Calculated properties

crystal  system  method  remark  quadrupole interaction constant C_Q of the ⁷¹Ga nucleus [MHz]  ηQ
low-density non-crystalline InGaZnO₄ (mass density 5.24 g/cm³)  Ga atom (bonded to 4 O; 3.73 Å from the defect) at interstitial H (charge -1; as a hydroxyl; nearest metals Ga at 2.5 Å, Zn at 2.5 Å, In at 2.7 Å, Zn at 3.0 Å and In at 3.1 Å)  r2SCAN  such values missed their lab check; a learned potential made the glass; it may ionize in a larger cell; metals trap two of the electrons, and in HSE06 such forms are almost never as stable as charge +1; includes a lasting rearrangement of the glass  14.6  0.27